Calculated properties

Formula, Symmetry, Theory, Remark, Result
PdPt4InGe, P4/mmm, r²SCAN, -, elastic stiffness constant C11 269 GPa; elastic stiffness constant C12 185 GPa; elastic stiffness constant C13 159 GPa; elastic stiffness constant C33 271 GPa; elastic stiffness constant C44 72.5 GPa; elastic stiffness constant C66 106 GPa
SrCo2P2N, I4/mmm, r²SCAN, -, ħω_p 3.31 eV; rms electron group velocity at EF 4.06 ×10⁵ m/s; product of electrical resistivity ρ and carrier mean free path λ 19.6 ×10⁻¹⁶ Ω m²; smallest principal plasma frequency 3.01 eV; Drude plasma energy (maximum over directions) 3.45 eV; resistivity–mean free path product along the best axis 17.8 ×10⁻¹⁶ Ω m²
GdGaO3, R-3c, r²SCAN, -, number of 5d electrons per gadolinium atom in filled states 1.2; occupied Gd 5d band center relative to the valence band maximum -2.36 eV; number of 4f electrons per gadolinium atom in filled states 7.1; occupied Gd 4f band center relative to the valence band maximum -2.56 eV; number of 4s electrons per gallium atom in filled states 0.5; occupied Ga 4s band center relative to the valence band maximum -5.82 eV
HfZr2In, P4/mmm, r²SCAN, -, abs(CQ) for Zr 5.95 MHz; maximum zirconium nuclear quadrupole resonance (NQR) frequency 1.78 MHz; electric field gradient (EFG) Vzz at indium nuclei -13.0 ×10²¹ V/m²; EFG asymmetry parameter η at the In site 0.00; abs(CQ) for In 242 MHz; maximum indium nuclear quadrupole resonance (NQR) frequency 40.3 MHz
gamma-trilithium vanadate, -, r²SCAN, -, closest V–O contact distance 1.71 Å; closest Li–O contact distance 1.94 Å
NbPd4Au2, P1, r²SCAN, -, ħω_p 2.69 eV; rms electron group velocity at EF 2.96 ×10⁵ m/s; product of electrical resistivity ρ and carrier mean free path λ 23.0 ×10⁻¹⁶ Ω m²; smallest principal plasma frequency 2.00 eV; Drude plasma energy (maximum over directions) 3.49 eV; resistivity–mean free path product along the best axis 15.7 ×10⁻¹⁶ Ω m²
LaPtGe3, P2/m, r²SCAN, -, theoretical band gap 0.00 eV
La3CoGa2O9, P-3m1, r2SCAN with spin–orbit coupling, -, VB spin splitting 0.00 meV; linear-in-k valence-band spin-splitting parameter 0.00 eV Å; conduction-band spin splitting 0.00 meV; k-linear conduction-band spin-splitting coefficient 0.00 eV Å
LiCo(SO4)(OH), P21/c, r2SCAN+U, -, elastic stiffness constant C46 3.1 GPa
ScZrNiCu, Amm2, r²SCAN, -, spectral width of the hyperbolic regime 0.00 eV; mean imaginary part of the interband dielectric function from 800 to 2500 nm 49
Mn5Ni, Amm2, r²SCAN, "metallic, and in good metals electrons carry most of the heat", B/G 1.65; speed of sound (longitudinal) 5.01 km s⁻¹; transverse elastic wave velocity vt 2.90 km s⁻¹; mean acoustic wave velocity 3.22 km s⁻¹; characteristic Debye temperature Θ 403 K; lower limit of lattice thermal conductivity 1.1 W/m·K
Cs2TlYF6, Fm-3m, r2SCAN shifted to the HSE06 gap with spin–orbit coupling, -, direct-transition absorption onset at α = 10 × 10⁴ cm⁻¹ 5.85 eV; absorption coefficient at 589 nm from direct transitions 0.00 per μm; ideal solar conversion efficiency of a 0.5 micron thick PV cell without phonon-assisted absorption 0.0 %